Mo$_2$O$_9$P$_2$ in Pnma, no. 62, face: (0 0 1); r2SCAN+U; overpotential for water oxidation to O₂: 1.80 V; ΔG(OH* → O*): 0.32 eV; OH* binding free energy ΔG_OH: 0.09 eV
double perovskite MoNiBa$_2$O$_6$ in Fm$\bar{3}$m, no. 225, face: (1 0 0); r2SCAN+U; overpotential for water oxidation to O₂: 0.93 V; ΔG(OH* → O*): 2.16 eV; OH* binding free energy ΔG_OH: 0.70 eV
V$_3$HfO$_9$ in Cc, no. 9; r2SCAN+U; overpotential for water oxidation to O₂: 1.04 V; ΔG(OH* → O*): 1.01 eV; OH* binding free energy ΔG_OH: 0.12 eV
inverse trirutile WCr$_2$O$_6$ in P4$_2$/mnm, no. 136, u: Cr 1.5; r2SCAN+U with 1.5 eV on Cr; overpotential for water oxidation to O₂: 0.57 V; ΔG(OH* → O*): 1.39 eV; OH* binding free energy ΔG_OH: 1.14 eV
Mn$_2$Ba$_3$O$_8$ in R$\bar{3}$m, no. 166, u: Mn 0; r2SCAN+U with 0 eV on Mn; overpotential for water oxidation to O₂: 0.95 V; ΔG(OH* → O*): 1.16 eV; OH* binding free energy ΔG_OH: -0.26 eV
orthorhombic CrLuO$_3$, face: (0 1 0); r2SCAN+U; overpotential for water oxidation to O₂: 1.48 V; ΔG(OH* → O*): 0.74 eV; OH* binding free energy ΔG_OH: -1.09 eV
double perovskite OsInSr$_2$O$_6$, face: (0 0 1); r2SCAN; overpotential for water oxidation to O₂: 1.51 V; ΔG(OH* → O*): 0.54 eV; OH* binding free energy ΔG_OH: -0.22 eV
Mn$_5$O$_8$ in C2/m, no. 12, face: (1 0 0); r2SCAN+U; overpotential for water oxidation to O₂: 0.59 V; ΔG(OH* → O*): 1.82 eV; OH* binding free energy ΔG_OH: 0.73 eV
NiGeB$_2$O$_6$ in R$\bar{3}$, no. 148, face: (1 0 4); r2SCAN; overpotential for water oxidation to O₂: 0.65 V; ΔG(OH* → O*): 1.81 eV; OH* binding free energy ΔG_OH: 1.88 eV
Fe$_7$Li$_5$O$_{12}$ in C2, no. 5, face: (1 0 1), u: Fe 4; r2SCAN+U with 4 eV on Fe; overpotential for water oxidation to O₂: 1.04 V; ΔG(OH* → O*): 2.27 eV; OH* binding free energy ΔG_OH: 0.68 eV
murdochite-type MnNi$_6$O$_8$, face: (1 0 0), u: Ni 5; r2SCAN+U with 5 eV on Ni; overpotential for water oxidation to O₂: 0.65 V; ΔG(OH* → O*): 1.88 eV; OH* binding free energy ΔG_OH: 1.82 eV
double perovskite TaCoCa$_2$O$_6$; r2SCAN+U; overpotential for water oxidation to O₂: 1.16 V; ΔG(OH* → O*): 2.39 eV; OH* binding free energy ΔG_OH: 0.57 eV; distance of the descriptor ΔG(*O) − ΔG(*OH) from 1.6 eV: 0.79 eV